Simulation summary

polar orthorhombic (Pca21) ZrO2 with Al on 6.25% of the cation sites and H on 3.12% of the anion sites, stress-free, one quasi-random Zr30Al2O62H2 cell, uniform polarization reversal through the tetragonal structure; r²SCAN (remark: the same calculation in r2SCAN+rVV10 missed its lab check; real films switch at far lower fields); E<sub>c</sub>,int from the path's maximum slope, forward direction: 7.9 MV/cm; backward intrinsic coercive field (maximum-slope estimate from the switching path): 4.6 MV/cm
regular Si-Si bond near the SiO<sub>2</sub>/strained-Si<sub>0.5</sub>Ge<sub>0.5</sub>(001) interface (lattice-matched in plane to Si), 1.6 Å into the Si0.5Ge0.5 from interface 1, total charge 0, reaction: Si-Si + HCl → Si-Cl + H-Si; r2SCAN+rVV10 + transition-state theory with a kT/h prefactor (remark: one path at one site in one model; more than one step, with one saddle converged; not checked against measurements); common logarithm of the forward rate coefficient in s⁻¹, with zero-point correction, at 125 °C: -2.7; common logarithm of the forward rate coefficient in s⁻¹, with zero-point correction, at 400 °C: 3.9; log10 k<sub>r</sub> (s⁻¹, ZPE-corrected, T = 125 °C): 3.8; log10 k<sub>r</sub> (s⁻¹, ZPE-corrected, T = 400 °C): 7.7
cubic yttria (No. 206), Ca-on-Y substitution complexed with an O vacancy defect, charge 0, spin 1/2, on the Y site with 6 O at a mean 2.28 Å, about C1 symmetry, nucleus: O with 4 Y at 2.26 to 2.33 Å, 2.3 Å from the atom with the most spin; r2SCAN on HSE06 geometries; C<sub>Q</sub>(¹⁷O): -1.07 MHz; spin-up minus spin-down electron count in the atom's Voronoi cell: 0.034 electrons
gas-phase dissociative ionization e⁻ + CoCp(thf) → Co(thf)⁺ + Cp + 2 e⁻, thf: tetrahydrofuran; ωB97M-V//ωB97X-D3(BJ) (remark: not checked against measurements); 0 K thermochemical limit for the reaction: 9.04 eV
hydroxylated h-La<sub>2</sub>O<sub>3</sub>(0001) slab carrying 10.0 OH groups per nm², band of the bend of OH bonded to three La (the highest in wavenumber of 4 such; one mode per cell) at the reacting site after the step O-H* + O-HfCl3* → (O)2HfCl2* + HCl (earlier: HfCl4 binds at O-H and loses Cl as HCl), cell area 1.2 nm²; rev-vdW-DF2 (remark: such values missed their lab check in r2SCAN+rVV10; one of several forms of this termination; the product may have lower forms); vibrational frequency in the harmonic approximation: 870 1/cm
4H-silicon carbide, As-on-Si substitution complexed with a Sc-on-Si substitution, at the h site of Si and the k site of Si, spin moment 1 μB in charge state +1 and 0 μB in charge state 0; r2SCAN + one-dimensional multiphonon theory with HSE06 coupling (remark: one charge would lose its carrier to a band; such values missed their lab check badly, and real capture can be far faster); direct multiphonon hole capture cross-section at 300 K, charge state 0: 5e-16 cm²
amorphous oxide of In and Ga in the atomic ratio 1:5, O atom (bonded to 1 In and 2 Ga; 1.70 Å from the defect) at interstitial H (charge -1; as a hydroxyl; nearest metals Ga at 2.4 Å, In at 2.6 Å, Ga at 2.6 Å, Ga at 2.9 Å and In at 3.2 Å); r²SCAN (remark: not checked against measurements; a learned potential made the glass; metals trap two of the electrons, and in HSE06 such forms are almost never as stable as charge +1; includes a lasting rearrangement of the glass; without the cell's charged background, about 0.2 eV higher per unit of positive charge; with the core hole its sign may differ); initial-state O 1s core-level binding energy shift relative to the O average in the defect-free film: 0.10 eV; initial-state contribution to the O 1s binding energy shift, referenced to the same atom with no defect present: 0.31 eV
β-Ga<sub>2</sub>O<sub>3</sub>, clean (010) surface, ordered monolayer of the sulfonic acid C4H10O3S (R-SO3H → RSO3* + H*, R = butyl, H* on a surface anion), surface density 1.46 molecules per nm², 1 in each cell; rev-vdW-DF2 (remark: this kind of calculation missed its lab check); coating thickness t (highest atom of the surface before coating to highest atom of the monolayer, H ignored): 3.6 Å